Calculated properties

the gas-phase reaction Si(CH3)2(N(CH3)2)2 + Si(OH)(NH2)3 → Si(CH3)2(N(CH3)2)(OSi(NH2)3) + HN(CH3)2, second reactant: a molecular model of a silanol on nitride; surface modeled: silicon nitride by transition-state theory with Eckart tunneling on ωB97M-V//ωB97X-D3(BJ) (remark: not checked against measurements; part of the path wasn't followed, so the barrier may be higher) => log₁₀ reaction probability per collision (100 °C, high-pressure limit) -15.8, log₁₀ reaction probability per collision (200 °C, high-pressure limit) -14.2, log₁₀ reaction probability per collision (300 °C, high-pressure limit) -13.1, log₁₀ reaction probability per collision (400 °C, high-pressure limit) -12.3